DFT results

bare Mo(110), trimethylgallium adsorbed on a full inhibitor layer of aniline (bound by aniline → C6H6N* + ½ H2; 2.6 per nm²), 1.54 nm² cell; r²SCAN+rVV10; smallest separation between an Ga atom of the molecule and an C atom of an inhibitor: 2.69 Å; h(Ga) of the precursor above the uppermost heavy atom of the unperturbed layer: 2.5 Å; q_Bader of the adsorbed molecule: -0.05 e